We ran DFT-PBEsol on a neutral Sr-on-Pt antisite (4-fold site) in Sr2Pt4Si3 [C2] (36-atom cell, from the pure elements) and found that its ΔEf is 2.27 eV.
We ran DFT-HSE06 on neutral V_S (next to 3 Ni and 1 S) in Ni3CuS8 [R-3] (supercell size: 24 atoms, reference: pure elements) (remark: doubtful: it includes the strain energy of another functional's geometry) and found that its ΔEf is -0.10 eV.
When neutral V_Sc in ScZrRh6 [P4/mmm] (supercell size: 32 atoms, reference: pure elements) is calculated with DFT-r2SCAN, the ΔEf is 4.74 eV.
When a neutral Si vacancy (site 3 of 6) in Si5C [P-4m2] (48-atom cell, C-rich) is calculated with DFT-PBEsol (remark: doubtful), the ΔEf is 1.96 eV.
When neutral V_W (site 1 of 2) in TiW3N4 [Imm2] (supercell size: 32 atoms, reference: pure elements) is calculated with DFT-HSE06 (remark: doubtful: it includes the strain energy of another functional's geometry), the ΔEf is -1.17 eV.
When neutral Ca_Ru in CaLa2RuO6 [P2_1/c] (supercell size: 40 atoms, reference: pure elements) is calculated with DFT-HSE06 (remark: doubtful: it includes the strain energy of another functional's geometry), the ΔEf is -1.87 eV.
When neutral V_Al (site 1 of 2) in Al2B4N5As [Cm] (supercell size: 24 atoms, reference: pure elements) is calculated with MACE-MPA-0 (machine-learned potential), the ΔEf is 2.47 eV.
When neutral V_La (site 3 of 3) in La4Sb3O4 [C2] (supercell size: 33 atoms, reference: pure elements) is calculated with MS-PBEl (remark: doubtful: it includes the strain energy of another functional's geometry), the ΔEf is 6.11 eV.
We ran r2SCAN+rVV10 on neutral V_Ti (site 2 of 2) in Ti2SnPtS8 [P3m1] (supercell size: 36 atoms, reference: pure elements) and found that its ΔEf is 6.13 eV.
We ran DFT-HSE06 on neutral V_Co in Ti5Co3 [P6_3/mcm] (Ti-rich limit, 32-atom supercell) (remark: doubtful: it includes the strain energy of another functional's geometry) and found that its ΔEf is 1.01 eV.
We ran DFT-HSE06 on neutral V_Sr (site 1 of 2) in Sr3Fe2GaO9 [P-3m1] (supercell size: 45 atoms, reference: pure elements) (remark: doubtful: it includes the strain energy of another functional's geometry) and found that its ΔEf is 10.03 eV.
When neutral Ti_As in Ti6AuAs2 [P31m] (supercell size: 27 atoms, reference: pure elements) is calculated with DFT-r2SCAN, the ΔEf is 3.90 eV.
We ran rev-vdW-DF2 on a neutral S-on-Se antisite (site 2 of 6) in Sn3GeS2Se6 [P3m1] (36-atom cell, from the pure elements) and found that its ΔEf is -0.31 eV.
When neutral V_Ni in CaNiSi3 [I4mm] (supercell size: 25 atoms, reference: pure elements) is calculated with MS-B86bl (remark: doubtful: it includes the strain energy of another functional's geometry), the ΔEf is 2.51 eV.
We ran DFT-PBEsol on neutral V_Ge (next to 4 Ge) in Ge4Si [I4_1/amd] (Si-rich limit, 50-atom supercell) (remark: doubtful) and found that its ΔEf is 2.52 eV.
When a neutral Po vacancy in Ag2Ga2Se3Po [C2] (32-atom cell, from the pure elements) is calculated with DFT-PBEsol, the ΔEf is 1.20 eV.
We ran DFT-PBEsol on neutral Nb_W (next to 4 Mo, 2 Nb and 2 W) in Nb3W3Mo2 [Immm] (supercell size: 32 atoms, reference: pure elements) and found that its ΔEf is 0.00 eV.
We ran WC on neutral Mo_W (site 3 of 3) in WMo [Amm2] (Mo-rich limit, 36-atom supercell) (remark: doubtful: it includes the strain energy of another functional's geometry) and found that its ΔEf is 0.00 eV.
When neutral V_O (4-fold site) in AgPd2AuO4 [P2/m] (supercell size: 24 atoms, reference: pure elements) is calculated with DFT-r2SCAN, the ΔEf is 1.89 eV.
When neutral S_Se (site 1 of 3) in Ge2SSe [P3m1] (supercell size: 48 atoms, reference: pure elements) is calculated with optPBE-vdW (remark: doubtful: it includes the strain energy of another functional's geometry), the ΔEf is -0.36 eV.
When neutral Nb_Ti (site 1 of 3) in Ti3Ta2NbRu6 [P4mm] (supercell size: 24 atoms, reference: pure elements) is calculated with SevenNet-0 (machine-learned potential), the ΔEf is 1.34 eV.
When neutral V_O (3-fold site) in K3CaHP2O8 [C2/m] (supercell size: 30 atoms, reference: pure elements) is calculated with r2SCAN-L (remark: doubtful: it includes the strain energy of another functional's geometry), the ΔEf is 4.83 eV.
When neutral V_Pd in Li2PdTeO6 [R3] (supercell size: 40 atoms, reference: pure elements) is calculated with DFT-HSE06 (remark: doubtful: it includes the strain energy of another functional's geometry), the ΔEf is 9.67 eV.
When neutral H_i in IrAl5 [I4/mcm] (Ir-rich limit, 24-atom supercell) is calculated with DFT-r2SCAN, the ΔEf is 0.12 eV.